Simulation summary

Q: What does PBE+D3(BJ) give for a sheet of CaH4CdO4 (P2/m) (1 layer thick)?
A: The ionization potential is 4.6 eV.

Task: estimate the DFT (PBEsol) result for a (100) slab of In2Al3P5 (Imm2) (thickness t = 4.0 Å).
Answer: E_surf 0.7 J/m^2

Q: What does DFT (PBEsol) give for a (100) slab of HfZrO4 (HZO) (Cmmm) (thickness t = 13.7 Å)?
A: The E_vac − E_CBM is 3.7 eV.

Task: estimate the GFN1-xTB (tight binding) result for SnSi5C6 (Pm).
Answer: volume 12 A^3/atom

Task: estimate the LAK result for a (010) slab of In2GaAlAs4 (Cm) (thickness t = 10.5 Å) (remark: doubtful: it includes the strain energy of another functional's geometry).
Answer: E_surf 0.7 J/m^2

Task: estimate the PBE+D3(BJ) result for Sn4S5Se3 (P3m1).
Answer: lattice parameter along the a axis 3.730 Å and cell parameter along the c axis 23.65 Å

Task: estimate the HSE06@PBE result for a sheet of BiSbS3 (Cm) (1 layer thick).
Answer: E_vac − E_CBM 4.7 eV

Task: estimate the SevenNet-0 (machine-learned potential) result for Sc3Ga2N5 (C2/m).
Answer: volume 11 A^3/atom

Q: What does PBE0@PBE give for the (11-20) surface of SnGeSSe (R3m) (6.0 Å film)?
A: The ionization potential is 5.6 eV.

Task: estimate the r2SCAN meta-GGA result for the (110) surface of CuSe (F-43m) (9.6 Å film).
Answer: work function 5.9 eV

Task: estimate the r2SCAN meta-GGA result for Hf2S2SeTe (P3m1) (remark: doubtful).
Answer: N(E) within ~0.4 eV of E_F 0.176 states/eV per atom

Q: What does vdW-DF-C09 give for Pd5PtGa2 (I4/mmm) (remark: doubtful: it includes the strain energy of another functional's geometry)?
A: The mixing energy relative to Pt3Ga and Pd3Ga in the Pm-3m structure is -2.142 meV/atom.

Task: estimate the DFT-LDA result for a (100) slab of PbSiO4 (Pmn21) (thickness t = 6.0 Å).
Answer: average nearest-neighbor distance 1.791 Å, slab thickness between the outermost nuclei 6.071 Å and separation of the closest pair of atoms 1.633 Å

Q: What does EAM (force field) give for a (110) slab of NiFe (P4/mmm) (thickness t = 6.9 Å)?
A: The E_surf is 1.7 J/m^2.

Task: estimate the r2SCAN+D3(BJ)-ATM result for a sheet of Sn3ZnO4 (Pmm2) (2-layer-thick film).
Answer: computed bandgap energy 1.4 eV

Task: estimate the r2SCAN meta-GGA result for Al3GaO6 (R3) (remark: doubtful: it includes the strain energy of another functional's geometry).
Answer: ΔE_f -3.0 eV per atom